Computed values

Within r2SCAN, Zr4Ir [I4/m, No. 87] is found to have a bulk modulus B of 115 GPa.
La2RuPd [Amm2, No. 38] was studied in r2SCAN, where its bulk modulus B equals 68 GPa.
LaCoZnGa2 [P4/mmm, No. 123] was studied in r2SCAN, where its bulk modulus B equals 88 GPa.
Within r2SCAN, YGaIrO6 [P-31c] is found to have a bulk modulus B of 163 GPa.
Within r2SCAN+rVV10, Li(N2H4)(BH4) [Cc] is found to have a bulk modulus B of 17 GPa.
Within r2SCAN, Sr(SCN)2 [C2/c, No. 15] is found to have a bulk modulus B of 27 GPa.
monoclinic Zn3(BO3)2 was studied in r2SCAN, where its bulk modulus B equals 98 GPa.
Within r2SCAN, CaPd6Sb [P4/mmm, No. 123] is found to have a bulk modulus B of 130 GPa.
SrHfZrIr2 [I-4m2] was studied in r2SCAN, where its bulk modulus B equals 119 GPa.
HoRu2SiC [Cmcm, No. 63] was studied in r2SCAN, where its bulk modulus B equals 199 GPa.
CaMg3Ga2 [Immm, No. 71] was studied in r2SCAN, where its bulk modulus B equals 45 GPa.
NiTiWO6 [P-31c] was studied in r2SCAN+U, where its bulk modulus B equals 160 GPa.
YScS2 [R-3m, No. 166] was studied in r2SCAN, where its bulk modulus B equals 102 GPa.
Ga2V2O7 [C2/c, No. 15] was studied in r2SCAN+U, where its bulk modulus B equals 131 GPa.
BaAl2O4 [P6_322, No. 182] was studied in r2SCAN, where its bulk modulus B equals 94 GPa.
Ti3CuN [Pm-3m, No. 221] was studied in r2SCAN, where its bulk modulus B equals 182 GPa.